Calculated properties

Within PBEsol on HSE06 geometries, the Al$_\text{Si}$-Al$_\text{Si}$ associate in zircon-type ZrSiO$_{4}$ (charge -1, spin 1/2, about Cs symmetry, nucleus: O with 1 Si at 1.63 Å and 2 Zr at 2.13 to 2.32 Å, 2.79 Å from the atom with the most spin, mean of 2 alike) (remark: this charge is never the stable one; the sign means little, as η is near 1) is found to have a quadrupolar coupling constant χ of oxygen-17 of 2.26 MHz.
Within r2SCAN-D4/SMD//B3LYP-D4, the reaction of H$_{2}$SO$_{5}$ with Si(OH)F-Si in aqueous solution (Si-Si bond oxidation, (100)-like edge of a Si10 cage cluster capped with H) (3 further explicit waters, etchant at 1 mol/L, its parts already together, multistep oxidation) (remark: this method missed its lab check; a lower path may exist) is found to have an overall free-energy barrier ΔG‡ (25 °C, largest climb from the reactants or any earlier minimum) of 54.7 kJ mol⁻¹ and a log10(k$_{Eyring}$/s⁻¹) per bond at 25 °C with 1 mol/L pre-associated etchant of 3.2.
Within hybrid DFT (HSE06), a germanium dangling bond back-bonded to three germanium atoms near the interface of GeO$_{2}$ with Ge(110) (0.7 Å into the Ge from interface 2) (remark: one site in one model) is found to have a spin-only total magnetic moment of the supercell, charge state 0 of 1 μB, a length of the shortest bond formed by the Ge atom, with Ge, in the 0 charge state of 2.446 Å, an IAO-based partial atomic charge on Ge at total charge 0 of 0.03 e and a max. Hirshfeld spin per atom (Ge, q = 0) of 0.49 μB.
Within ωB97M-V/SMD//B3LYP-D4, the wet-etch step hydrolysing the Si-H bond of SiH(GeH$_{3}$)$_{2}$-H (SiGe cluster model) with water and assisting NH$_{3}$ (3 further explicit waters, etchant at 1 mol/L, associative path) (remark: this method missed its lab check; no saddle was found, so a constrained structure stands in for it) is found to have an electronic energy of TS2 (Si-H bond cleavage) relative to the separated reactants of 56.7 kJ mol⁻¹.
the reaction Ir(MeCp)(cod)* → Ir(cod)* + (MeCp)* on Ir(211) precovered with 7.7 O per nm² (1.82 nm² cell, cod: 1,5-cyclooctadiene) was studied in harmonic transition-state theory on r2SCAN+rVV10//rev-vdW-DF2 (remark: the same calculation in rev-vdW-DF2 missed its lab check on clean surfaces' barriers; an adsorbed state may be short-lived; may be too fast, as any rise to the separated fragments isn't counted), where its log10 of the forward rate coefficient in s⁻¹ at 200 °C equals 12.2, its log10 of the forward rate coefficient in s⁻¹ at 300 °C equals 11.9 and its log10 of the forward rate coefficient in s⁻¹ at 400 °C equals 11.7.
Within RPBE//rev-vdW-DF2, the reaction Ni(EtCp)2* → Ni(cyclo[C(CHCH3)CHCHCHCH])(EtCp)* + H* on Ni/Si-terminated NiSi(111) precovered with 3.9 I per nm² (1.54 nm² cell) (remark: the layer rearranges into a higher form than its reference, and a lower one may exist) is found to have a transition-state destabilization relative to the clean surface, both energies referenced to the gas (positive = less stable) of 1.02 eV.
The point defect C$_\text{Al}$ in cubic Al1 Ga3 P4 [P-43m, no. 215] (an ordered alloy) was studied in DD-RSH-CAM (remark: this method missed its lab check), where its (1+/1-) thermodynamic transition level above the valence band edge equals 1.66 eV and its (1+/1-) thermodynamic transition level below the conduction band edge equals 0.72 eV.
Within r2SCAN+rVV10 + harmonic transition-state theory on rescaled rev-vdW-DF2 geometries and vibrations, migration of the O atom from a deeper site toward the Si-terminated (011) surface of IrSi (axes b < a < c, the most weakly bound atom of an adsorbed layer of 10.2 O atoms/nm² (8 per cell), with the others left on the surface, from its most stable site up to 2.15 Å deep to that on the surface) (remark: not checked against measurements; the layer reconstructs the surface, and other reconstructions may be lower; a whole plane shifted sideways, so it may depend on the slab's size; the highest saddle may be that of a move along the surface; the saddle leads to a state with a displaced host atom) is found to have a log10 of the rate coefficient in 1/s at 200 °C of -5.7, a log10 of the rate coefficient in 1/s at 300 °C of -2.4 and a log10 of the rate coefficient in 1/s at 400 °C of -0.1.